DFT results

## K4MnZnTe4 (I222)
BLYP results
remark: doubtful: it includes the strain energy of another functional's geometry
energy of mixing from K2MnTe2 and K2ZnTe2 in the C2/c structure: -5.224 meV/atom